Simulation summary

crystal & system & theory & remark & apparent activation barrier, referenced to the gas-phase reactant [eV] \\
\hline
reaction Ru(C2H5)Cp(CO)2* → Ru(cyclo[CCHCHCHCH])(C2H5)(CO)2* + H* on Ru(10-15) precovered with 8.9 CO per nm² & 1.69 nm² cell & rev-vdW-DF2 & this method missed its lab check on clean surfaces' barriers; the barrier may be far too high, as the path may not begin at the reactant's lowest pose; any barrier to entering the layer is left out & -1.22 \\